DFT results

## indium gallium oxide (amorphous, 2 In per 1 Ga), hydroxyl's O at interstitial H (charge +1)
LAK ΔSCF on r2SCAN geometries results
remark: a learned potential made the glass; without the cell's charged background, about 0.2 eV higher per unit of positive charge; some sites include a lasting rearrangement of the glass
ΔEB(O 1s) relative to the O average in the defect-free film (mean of 8 sites): 1.70 eV
O 1s binding energy minus its mean over O atoms in the defect-free film, lowest of 8 sites: 1.21 eV
O 1s core-level binding energy shift relative to the O average in the defect-free film (maximum over 8 sites): 2.20 eV
mean O 1s core-level binding-energy shift over the 3 sites bonded to 3 In (relative to the O mean in the defect-free film): 1.75 eV
site-averaged oxygen 1s core-electron binding energy shift (ΔCEBE) for the 3 sites bonded to 1 indium and 2 gallium atoms, relative to the oxygen mean in the defect-free film: 1.92 eV

## am-Ga2O3, O atom (neighbours Ga at 1.87 Å (which has 4 O), Ga at 1.88 Å (5 O), Ga at 1.89 Å (4 O); 2.4 Å from the defect) at an O vacancy (charge 0; the missing O was bonded to 4 Ga; nearest metals Ga at 1.5 Å, Ga at 1.8 Å, Ga at 2.3 Å, Ga at 2.3 Å and Ga at 3.4 Å)
r2SCAN ΔSCF results
remark: not checked against measurements; a learned potential made the glass
O 1s XPS binding energy shift vs. the mean over O atoms in the defect-free film: 0.46 eV

## α-cristobalite SiO2(101) surface with 2.4 OSi(CH3)3 and 2.4 OH groups per nm², O atom (in N2O; bonded to N, and to Si of the surface) of reacted N2O (turned into CH3N2O (with CH3 from the slab, on Si)), adsorption density 0.61 nm⁻²
r2SCAN ΔSCF on r2SCAN+rVV10 geometries results
remark: not checked against measurements; one of several forms of this termination; other products may be lower
O 1s binding energy minus that of O bonded to N in gaseous N2O: -4.37 eV
O 1s BE shift, initial-state part (reference: O bonded to N in gas-phase N2O): -2.19 eV
O 1s core-level shift minus its initial-state part, relative to O bonded to N in gas-phase N2O: -2.18 eV

## amorphous HfO2 sandwiched between two Pt(111) electrodes, O atom (bonded to 2 Hf at 2.06 to 2.07 Å and 1 Pt at 2.21 Å; 2.3 Å into the amorphous HfO2 from the electrode's outer plane) in a stack
r2SCAN ΔSCF results
remark: atoms' shifts narrowly missed their lab check; one small model of the interface; the stack has a lower, rebuilt form; the shift's zero is unsure by a few tenths of an eV
O 1s peak shift toward higher binding energy from the average position in a-HfO2 at 3 to 5.5 Å from the metal surface: -0.50 eV

## a-InGaZnO4 obtained at a quenching rate of 3 K ps⁻¹, O atom (of those within 4 Å) whose 1s level changes most at an O vacancy holding one H (charge +1)
r2SCAN ΔSCF results
remark: not checked against measurements; a learned potential made the glass; without the cell's charged background, about 0.2 eV higher per unit of positive charge; some sites include a lasting rearrangement of the glass
ΔEB(O 1s) relative to the O average in the defect-free film (mean of 21 sites): -0.07 eV
O 1s binding energy minus its mean over O atoms in the defect-free film, lowest of 21 sites: -1.18 eV
O 1s core-level binding energy shift relative to the O average in the defect-free film (maximum over 21 sites): 0.89 eV
site-averaged oxygen 1s core-electron binding energy shift (ΔCEBE) for the 3 sites bonded to 2 indium and 1 gallium atoms, relative to the oxygen mean in the defect-free film: -0.25 eV
site-averaged oxygen 1s core-electron binding energy shift (ΔCEBE) for the 3 sites bonded to 1 indium and 2 gallium atoms, relative to the oxygen mean in the defect-free film: 0.50 eV

## amorphous HfO2 sandwiched between two Ru(0001) electrodes, O atom (bonded to 4 Hf at 2.18 to 2.33 Å; 2.2 Å from the defect's centre; 4.6 Å into the amorphous HfO2 from the electrode's outer plane) at an O vacancy (3.3 Å into the amorphous HfO2 from the electrode's outer plane) in a stack
r2SCAN ΔSCF results
remark: atoms' shifts narrowly missed their lab check; one small model of the interface; the stack has a lower, rebuilt form; the shift's zero is unsure by a few tenths of an eV
O 1s core-level shift (CLS) referenced to the average binding energy 3 to 5.5 Å from the metal in amorphous HfO2 with the defect absent: 0.79 eV

## pristine iridium (111) substrate, O atom (bonded to C, and to Ir of the surface) of intact adsorbed CF3COOH, adsorption density 0.98 nm⁻²
RPBE ΔSCF on r2SCAN+rVV10 geometries results
remark: not checked against measurements
O 1s binding energy shift relative to O bonded to C in gas-phase CF3COOH (work function of the adsorbate-free surface added): -3.61 eV

## bare (100) face of TiN, O atom (bonded to H and C, and to Ti of the surface; donating an H bond to N) of intact adsorbed BuOH, adsorption density 0.86 nm⁻²
RPBE ΔSCF on r2SCAN+rVV10 geometries results
remark: not checked against measurements; the hole is probably overscreened in this small cell
core-level O 1s binding-energy shift (relative to O bonded to H and C in gaseous BuOH, after adding the adsorbate-free surface's work function): -1.81 eV